Formula	Symmetry	System	Method	Remark	Result
Si3H8* + Cl* → SiH3SiH2SiH2* + HCl* step on the (111) surface of NiSi with mixed Ni/Si termination	-	-	RPBE//rev-vdW-DF2	-	activation energy Ea (reference: reactants adsorbed separately) 1.37 eV
amorphous InGaZnO4	-	O vacancy (charge +1; the missing O was bonded to 2 In, 1 Ga and 1 Zn; nearest metals Zn at 2.2 Å, In at 2.3 Å, In at 2.3 Å, Ga at 2.5 Å and Zn at 3.3 Å)	LAK on r2SCAN geometries	not checked against measurements; a learned potential made the glass; the structure isn't a minimum in HSE06; it may ionize in a larger cell; this form is never the stable one in HSE06	standard deviation σ of the entire In, Ga and H hyperfine pattern in ESR 491.8 mT; square root of the second central moment of the full EPR spectrum due to In, Ga and H hyperfine interactions without the nucleus contributing most 14.4 mT; spin-density participation ratio normalised to a cell of about 170 atoms 0.039
InP (F-43m) with Si replacing 1.56% of the P atoms (3.1×10²⁰ cm⁻³)	-	periodic dopant array, charge state q = 0, cell fixed to the undoped r2SCAN+rVV10 lattice, no SOC	LAK on r2SCAN geometries	the same calculation in HSE06 missed its lab check	Burstein–Moss shift of the undoped host at the same hole concentration in the rigid-band approximation 0.209 eV; optical m* (undoped host, RBA, same hole density p) 0.537 m_0; unscreened ħω_p (undoped host, rigid bands, same hole concentration) 0.887 eV
gaseous Ru(dmpd)⁻	-	triplet, anion of: (2,4-dimethylpentadienyl)ruthenium	PBE0-D3(BJ)//ωB97X-D3(BJ)	-	electronic energy difference E(quintet) − E(triplet) 0.37 eV
gaseous 1-dimethylamino-2-propanol (Hdmap)	-	C atom (bonded to 3 H and C), isolated, in vacuum	r2SCAN+rVV10	-	length of the C–H bond 1.09 Å; length of the C–C bond 1.51 Å
gaseous HfBr(NMe2)3⁺	-	doublet, cation of: bromotris(dimethylamido)hafnium	ωB97X-D3(BJ)	-	maximum bond angle θ(N-Hf-N) 114 deg
Cu	Fm-3m	interstitial B (B_i) diffusion, P_B2H6 = P_H2 = 1 bar, hypothetical dilute solution with compound formation suppressed	PBEsol + harmonic transition-state theory on rescaled r2SCAN geometries and vibrations	the same calculation in r2SCAN missed its lab check on diffusivities	log10 P (permeability in atoms/m/s, T = 100 °C) -5.9; log10 P (permeability in atoms/m/s, T = 400 °C) 9.4; log10 P (permeability in atoms/m/s, T = 800 °C) 16.6
IrO2	P42/mnm	H at a vacancy trap on the Ir sublattice, H adjacent to 1 O, relative to the defect-free crystal and gas-phase H2, pure Ir as reservoir for the removed Ir	r2SCAN meta-GGA	not checked against measurements	solution energy without ZPE correction 2.04 eV; ZPE-corrected solution energy 2.19 eV
scandium–lanthanum neutral-atom pair in isolation	-	most stable electronic state found, E = 0 for the dissociated atoms	scalar-relativistic r2SCAN	not checked against measurements	pair interaction energy at an interatomic distance of 0.7 Å 617.9 eV; pair interaction energy at an interatomic distance of 0.8 Å 389.1 eV; pair interaction energy at an interatomic distance of 0.9 Å 255.9 eV
uncovered (0001) face of ruthenium	-	surface Ru atom (bonded to 9 Ru, and to Si of the adsorbate; level with the adsorbate-free surface's top heavy atom) beside reacted SiH3 (split into SiH (on Ru) and 2 × H (on Ru)), 0.99 nm⁻² coverage	r2SCAN ΔSCF on r2SCAN+rVV10 geometries	its lab check passed, but had no case like this; other products may be lower	Ru 3d5/2 binding energy (referenced to the Fermi level, calibrated to one measured line) 279.59 eV; ΔBE(Ru 3d5/2) vs. the substrate peak -0.41 eV; initial-state contribution to the substrate-referenced ruthenium 3d5/2 binding-energy shift -0.40 eV; final-state component of the Ru 3d5/2 CLS (referenced to the substrate line) -0.01 eV
gas-phase reaction GaMe2(OiPr) → GaMe(OiPr) + Me	-	-	a collision-limit estimate on ωB97M(2)//PBE0-D3(BJ)	not checked against measurements	log10 of an upper bound on the high-pressure rate constant in s⁻¹ at 200 °C -17.1; log10 of an upper bound on the high-pressure rate constant in s⁻¹ at 300 °C -10.9; log10 of an upper bound on the high-pressure rate constant in s⁻¹ at 400 °C -6.6
tetragonal (P4mm) PbTiO3(001) sandwiched between short-circuited Ag(001) electrodes	-	17 cation planes thick, ending in TiO2, fcc Ag strained to fit the film, abrupt single-domain model	LDA on r2SCAN+rVV10 geometries	the same calculation in HSE06 missed its lab check; the electrode is strained by up to 5.0%; carriers spilled into the film in r2SCAN+rVV10, so barriers and fields reflect a pinned band edge, not the interface	electron barrier height for polarization directed away from the interface 0.55 eV; Schottky barrier for electrons ΦBn (P toward the contact) -0.49 eV; EF − EV at the interface that the polarisation points away from 0.99 eV; Schottky barrier for holes ΦBp (P toward the contact) 2.03 eV